First-principles data

According to r2SCAN+rVV10, FeTiAsSe2 (space group P21/m) has a ρ_calc of 5.85 g/cm3, a decomposition energy ΔEd (compound minus competing phases) of 70 meV atom⁻¹, an E_coh per atom of 4.43 eV atom⁻¹ and an electronic density of states at the Fermi level N(EF) of 0.46 per eV per atom.